WC run on rhombohedral ordered In0.5Ga0.5P0.5As0.5 in R3m, neutral arsenic on the indium site (AsIn), 28-atom cell, from the pure elements (remark: doubtful: it includes the strain energy of another functional's geometry) finished: E_form = 1.78 eV
PBE+D3(BJ) run on trigonal Bi3Te2Se in P3m1, neutral missing bismuth atom (VBi) (site 2 of 6), 36-atom cell, from the pure elements (remark: doubtful) finished: E_form = 1.92 eV
DFT (PBE) run on monoclinic ordered Hf0.75Zr0.25S2 in C2/m, neutral missing sulfur atom (VS) (site 4 of 4), 24-atom cell, from the pure elements (remark: doubtful: it includes the strain energy of another functional's geometry) finished: E_form = 3.47 eV
PET-OMat-S (machine-learned potential) run on tetragonal Nb4CoP in P4/mcc, neutral missing cobalt atom (VCo), 24-atom cell, from the pure elements finished: E_form = 2.50 eV
DFT-LDA run on Hf3Zr2N5 in C2/m, neutral N interstitial, 30-atom cell, from the pure elements (remark: doubtful: it includes the strain energy of another functional's geometry) finished: E_form = 1.78 eV
rev-vdW-DF2 run on NbWSSe3 in P3m1, neutral Nb-on-W antisite, 24-atom cell, from the pure elements finished: E_form = -0.89 eV
DFT-LDA run on rhombohedral GeSc2Se2Te2 in R3m, neutral missing scandium atom (VSc) (next to 3 Se and 3 Te), 28-atom cell, from the pure elements (remark: doubtful: it includes the strain energy of another functional's geometry) finished: E_form = 3.69 eV
DFT (PBE) run on monoclinic Pb4SnSe4Te in Cm, neutral tellurium self-interstitial (Te(i)), 30-atom cell, from the pure elements (remark: doubtful: it includes the strain energy of another functional's geometry) finished: E_form = 2.88 eV
revTPSS run on trigonal ordered In0.5Al0.5N in P3m1, neutral missing aluminum atom (VAl) (site 2 of 2), 32-atom cell, from the pure elements (remark: doubtful: it includes the strain energy of another functional's geometry) finished: E_form = 8.54 eV
PET-MAD-S 1.6 (machine-learned potential) run on Ti2Ag in I4/mmm, neutral Ti-on-Ag antisite, under +2% of biaxial strain in the (001) plane, 27-atom cell, Ti-rich finished: E_form = 0.62 eV
DFT (PBE) run on rhombohedral Ga4C3 in R-3m, neutral carbon self-interstitial (C(i)), 28-atom cell, Ga-rich (remark: doubtful) finished: E_form = 2.92 eV
DFT (PBEsol) run on SbTe2 in P-3m1, neutral Sb vacancy, 27-atom cell, Te-rich (remark: doubtful) finished: E_form = 1.23 eV
DFT (PBE) run on rhombohedral Rh5PtB6 in R32, neutral missing rhodium atom (VRh) (site 1 of 2), 24-atom cell, from the pure elements (remark: doubtful: it includes the strain energy of another functional's geometry) finished: E_form = 2.30 eV
PBE+D3(BJ) run on trigonal ordered Ga0.75Al0.25P in P3m1, neutral missing phosphorus atom (VP) (site 2 of 4), 32-atom cell, from the pure elements (remark: doubtful: it includes the strain energy of another functional's geometry) finished: E_form = 3.37 eV
PBE+D3(BJ) run on trigonal ordered WS1.25Se0.75 in P3m1, neutral tungsten self-interstitial (W(i)), 36-atom cell, from the pure elements finished: E_form = 3.30 eV
DFT (PBEsol) run on orthorhombic manganese(II) telluride (MnTe) in Cmc21, neutral manganese on the tellurium site (MnTe), 32-atom cell, Mn-rich finished: E_form = 4.11 eV